With r²SCAN, we obtain for Co2PO4 [I-42d] a specific capacity for lithium down to 1.5 V of 378 mAh/g and a volume change on Li uptake down to 1.5 V of 26 %.
Calculations on LiTl2O2F3 [R-3m] with r²SCAN+rVV10 yield a total magnetic moment per atom of 0.0 μ_B/atom.
With optB86b-vdW, we obtain for alpha-platinum dioxide [P6_3mc] a formation energy per atom of -0.6 eV per atom. In the lab, PtO2 (phase not stated) shows a formation enthalpy of -134 kJ/mol, or -0.464 eV/atom (298 K).
With r²SCAN+rVV10, we obtain for TlSbO3 [P-31c] a K0 of 44 GPa.